Computed values

r2SCAN ΔSCF on r2SCAN+rVV10 geometries gives a C atom (in C2H5OSb; bonded to 2 H, O and C) of the adsorbed product of the step O-H* + O-Sb(OEt)2* → (O)2Sb(OEt)* + EtOH (earlier: Sb(OEt)3 binds at O-H and loses OEt as EtOH) on amorphous SiO2 surface at a coverage of 4.1 OH per nm² (coverage 0.69 per nm²) (remark: not checked against measurements; one small patch, and a learned potential made the glass; the surface is metastable, as it has a lower form; the product may have lower forms; less sure, as electrons probably drifted into a level that the hole pulls down) a core-level C 1s binding-energy shift (relative to C bonded to 2 H, O and C in gaseous Sb(OEt)3) of -0.08 eV and a final-state (screening) part of the C 1s shift (relative to C bonded to 2 H, O and C in gaseous Sb(OEt)3) of -0.48 eV. r²SCAN predicts that an O atom (neighbours Ga at 1.83 Å (which has 3 O), Ga at 1.98 Å (5 O), Ga at 2.07 Å (5 O); 2.87 Å from the defect) at an O vacancy (charge 0; the missing O was bonded to 2 Ga and 1 Zn; nearest metals Ga at 1.5 Å, Ga at 1.6 Å, Zn at 1.6 Å, Zn at 3.7 Å and Ga at 3.8 Å) in amorphous GaZnO_x (Ga/Zn = 2/1) (remark: such values missed their lab check; a learned potential made the glass) has a ¹⁷O quadrupolar coupling constant C_Q of 3.58 MHz and an asymmetry η_Q of the quadrupole coupling tensor of 0.54. GGA-PBEsol gives silver diffusion in bulk face-centered cubic iridium (remark: the same calculation in r2SCAN missed its lab check) an activation enthalpy of diffusion, including any defect formation enthalpy of 4.41 eV. HSE predicts that N on O's site next to Zr on La's site in hexagonal La2O3 (P-3m1) (charge +3, spin 1/2, on the O site with 4 La at a mean 2.39 Å, about C1 symmetry, nucleus: Zr with 5 O at 2.08 to 2.17 Å and 1 N at 2.25 Å, part of the defect, 2.25 Å from the atom with the most spin) (remark: the isotropic part lacks core polarization) has a ⁹¹Zr anisotropic hyperfine coupling constant b (A∥ = a + 2b) of -1.72 MHz.